Calculated properties

Fe₃AlC in R3̄m / r²SCAN / magnetic moment 0.00 μB per atom
Ba3CoTc2O9 in C2/m / r²SCAN+U / magnetic moment 0.00 μB per atom